First-principles data

Formula, System, Functional, Remark, Result
bare monoclinic HfO2(-111), "reaction AlMe2* → AlMe* + Me* (further dissociation; following AlMe3 → AlMe2* + Me*; the grafted Al is bonded to two O of the surface), 1.31 nm² cell", r²SCAN+rVV10, charges from the smooth valence density, Bader charge on the reacting Hf atom in the transition state 2.60 e; Bader charge on the reacting O atom in the transition state -1.35 e; Bader charge on the reacting Al atom in the transition state 2.38 e; Bader charge on the reacting C atom in the transition state -0.55 e
reaction Ir(EtCp)* + O* → Ir(cyclo[C(CH2CH2)CHCHCHCH])* + OH* on Ir(100), -, RPBE//rev-vdW-DF2, -, reaction barrier referenced to the separately adsorbed reactants 1.47 eV
bare TiN(100), "B atom (in B2H5; bonded to 3 H and B, and to Ti of the surface) of the adsorbed product of the step B2H6 → H* + B2H5* (B2H6 dissociates at its B-H bond), coverage 0.86 per nm²", r²SCAN ΔSCF on r²SCAN+rVV10 geometries, "its lab check passed, but had no case like this; the product may have lower forms", "B 1s BE (vs. E_F, one-point calibration to experiment) 189.44 eV"
short-circuited TaN(111)/Hf0.5Zr0.5O2(001)/TaN(111) capacitor with a polar Pca2_1 film and Ta-terminated electrodes, "cation-ordered alloy, 8 cation planes thick, rocksalt TaN coherently strained to the film, sharp interfaces, no domain walls, P with respect to cubic fluorite, oxygen excess of 1/2 per outermost cation at the upper interface, P toward that interface", spin-polarized r²SCAN+rVV10 on geometries relaxed without spin, the same calculation in HSE06 missed its lab check; an electrode reconstructed, n-type Schottky barrier with polarisation pointing away from the interface 1.03 eV; Φ_n (P pointing toward the interface) 1.09 eV; depth of the valence-band maximum below the electrode Fermi level (P away from the interface) 3.59 eV; hole injection barrier at the electrode to which the polarization points 3.53 eV